Calculated properties

When MgHg2O3 (P-3m1) is calculated with r2SCAN, the density is 10.31 g/cm³, the mean distance to the nearest neighbour is 2.287 Å, the lattice constant a is 3.239 Å, the lattice constant c is 8.388 Å and the mean distance from the Hg site to its 6 nearest neighbours is 2.431 Å.